DFT-r2SCAN run on SnMoO4 (space group I41md), 119Sn Mössbauer resonance finished: isomer shift (IS) at the Sn site relative to CaSnO3 or SnO2 = 0.20 mm/s, tin quadrupole splitting Δ = -0.63 mm/s, Sn-site Vzz = 7.54 ×10²¹ V/m², ηQ(Sn) = 0.19
DFT-r2SCAN run on Mg3Sn2 (space group R-3c), 119Sn Mössbauer resonance finished: isomer shift (IS) at the Sn site relative to CaSnO3 or SnO2 = 1.92 mm/s, tin quadrupole splitting Δ = -1.64 mm/s, Sn-site Vzz = 19.8 ×10²¹ V/m², ηQ(Sn) = 0.00
DFT-r2SCAN run on ScPd2Ga2Sn (space group P-3m1), 119Sn Mössbauer resonance finished: isomer shift (IS) at the Sn site relative to CaSnO3 or SnO2 = 1.97 mm/s, tin quadrupole splitting Δ = 0.93 mm/s, Sn-site Vzz = -11.2 ×10²¹ V/m², ηQ(Sn) = 0.00
DFT-r2SCAN run on ScAgGaSn (space group Pmmm), 119Sn Mössbauer resonance finished: isomer shift (IS) at the Sn site relative to CaSnO3 or SnO2 = 2.02 mm/s, tin quadrupole splitting Δ = -1.56 mm/s, Sn-site Vzz = 18.3 ×10²¹ V/m², ηQ(Sn) = 0.42